Q: What does hybrid DFT (HSE06) give for SnSi10N14 [P21/m]?
A: The calculated minimum direct energy gap is 2.15 eV.

Task: estimate the HSE06+D3 result for the radium cadmium antimonide RaCd2Sb2 [Pnma].
Answer: calculated minimum direct energy gap 0.68 eV, theoretical density 7.48 g/cc and formation energy with respect to competing phases -44 meV/atom

Q: What does r2SCANh give for Ta3SiO6 [R-3]?
A: The calculated minimum direct energy gap is 1.78 eV, the bandgap calculated with spin–orbit coupling (SOC) is 1.63 eV, the theoretical density is 9.12 g/cc and the formation energy with respect to competing phases is 156 meV/atom.

Task: estimate the hybrid DFT (HSE06) result for ZnTaNbO6 [P21212].
Answer: calculated minimum direct energy gap 5.27 eV, bandgap calculated with spin–orbit coupling (SOC) 5.21 eV, theoretical density 7.04 g/cc and formation energy with respect to competing phases 2 meV/atom

Task: estimate the hybrid DFT (HSE06) result for B4As3P [P-43m].
Answer: calculated minimum direct energy gap 1.96 eV, bandgap calculated with spin–orbit coupling (SOC) 1.76 eV, theoretical density 4.75 g/cc and formation energy with respect to competing phases 28 meV/atom

Q: What does hybrid DFT (HSE06) give for the hafnium zirconium nitride Hf3Zr3N8 [Pmmn]?
A: The calculated minimum direct energy gap is 0.78 eV, the theoretical density is 9.12 g/cc and the formation energy with respect to competing phases is 30 meV/atom.

Task: estimate the hybrid DFT (HSE06) result for the barium tin germanide BaSnGe [Pnma].
Answer: calculated minimum direct energy gap 0.82 eV and bandgap calculated with spin–orbit coupling (SOC) 0.58 eV

Q: What does HSE06+D3 give for the rubidium lithium mercury telluride RbLiHgTe2 [Pnma]?
A: The calculated minimum direct energy gap is 1.54 eV, the bandgap calculated with spin–orbit coupling (SOC) is 1.26 eV, the theoretical density is 6.14 g/cc and the formation energy with respect to competing phases is 34 meV/atom.

Q: What does r2SCANh give for the sodium tungsten oxide Na2W2O7 [C2]?
A: The calculated minimum direct energy gap is 4.61 eV and the theoretical density is 5.62 g/cc.

Task: estimate the hybrid DFT (HSE06) result for CuGeSiBAs4 [I-4].
Answer: calculated minimum direct energy gap 0.55 eV, theoretical density 5.17 g/cc and formation energy with respect to competing phases 75 meV/atom

Q: What does hybrid DFT (HSE06) give for Cd4Se3S [I-42m]?
A: The calculated minimum direct energy gap is 1.61 eV.

Task: estimate the DFT (r2SCAN) result for SrHoNiH5 [P21/c] (remark: 4f levels left out).
Answer: calculated minimum direct energy gap 1.13 eV

Q: What does hybrid DFT (HSE06) give for Mn2GaGe2N5 [C222]?
A: The calculated minimum direct energy gap is 2.61 eV and the bandgap calculated with spin–orbit coupling (SOC) is 2.38 eV.

Task: estimate the HSE06+D3 result for TlNdO3 [R-3] (remark: 4f levels left out).
Answer: calculated minimum direct energy gap 3.43 eV

Task: estimate the hybrid DFT (HSE06) result for the potassium phosphide KP3 [R3].
Answer: calculated minimum direct energy gap 2.42 eV

Q: What does hybrid DFT (HSE06) give for orthorhombic ZnSnN2 [Pna21]?
A: The calculated minimum direct energy gap is 1.36 eV.

Task: estimate the hybrid DFT (HSE06) result for Na2GeSi3P6 [C2].
Answer: calculated minimum direct energy gap 1.53 eV, theoretical density 2.53 g/cc and formation energy with respect to competing phases 22 meV/atom

Q: What does hybrid DFT (HSE06) give for BeSiB2N4 [I-4]?
A: The calculated minimum direct energy gap is 4.82 eV.

Q: What does hybrid DFT (HSE06) give for the magnesium mercury telluride Mg3HgTe4 [P-43m]?
A: The calculated minimum direct energy gap is 1.99 eV.

Q: What does hybrid DFT (HSE06) give for YAlO3 perovskite?
A: The calculated minimum direct energy gap is 7.36 eV.

Task: estimate the hybrid DFT (HSE06) result for Mg2SnSiN4 [I-42m].
Answer: calculated minimum direct energy gap 3.18 eV

Task: estimate the HSE06+D3 result for rhombohedral Al4C3.
Answer: calculated minimum direct energy gap 2.90 eV, theoretical density 3.07 g/cc and formation energy with respect to competing phases -197 meV/atom
In experiments on it, the density is 2.99 g/cm³ (hexagonal).

Q: What does hybrid DFT (HSE06) give for perovskite BiInO3 [Pna21]?
A: The calculated minimum direct energy gap is 4.31 eV.

Task: estimate the hybrid DFT (HSE06) result for Cs2ZnTe2 [Ibam].
Answer: calculated minimum direct energy gap 2.96 eV, bandgap calculated with spin–orbit coupling (SOC) 2.68 eV, theoretical density 4.45 g/cc and formation energy with respect to competing phases -52 meV/atom

Q: What does hybrid DFT (HSE06) give for CaB2O4 [C2/c]?
A: The calculated minimum direct energy gap is 7.32 eV.

Q: What does hybrid DFT (HSE06) give for BaSrMg2Zn2P4 [P21/m]?
A: The calculated minimum direct energy gap is 1.49 eV.

Q: What does hybrid DFT (HSE06) give for the lead titanium oxide Pb2TiO4 [P42/mbc]?
A: The calculated minimum direct energy gap is 2.86 eV, the bandgap calculated with spin–orbit coupling (SOC) is 2.64 eV, the theoretical density is 7.67 g/cc and the formation energy with respect to competing phases is 12 meV/atom.

Q: What does DFT (r2SCAN) give for chalcopyrite CdSiP2?
A: The calculated minimum direct energy gap is 1.61 eV.
In experiments on it, the smallest direct gap is 2.65 eV (chalcopyrite, 293 K, thermoreflectance).

Q: What does hybrid DFT (HSE06) give for LiAlTi2O6 [R3]?
A: The calculated minimum direct energy gap is 5.14 eV.

Q: What does r2SCAN+U give for Ni3GeO5 [C2/m]?
A: The calculated minimum direct energy gap is 1.80 eV.

Task: estimate the hybrid DFT (HSE06) result for Ag2Ga2TeS3 [C2].
Answer: calculated minimum direct energy gap 1.91 eV

Task: estimate the hybrid DFT (HSE06) result for c-In2O3.
Answer: calculated minimum direct energy gap 2.63 eV, theoretical density 7.07 g/cc and formation energy with respect to competing phases -533 meV/atom
In the lab, it shows a band gap of 2.8 eV (cubic) and a density of 7.18 g/cm³ (cubic, 298 K).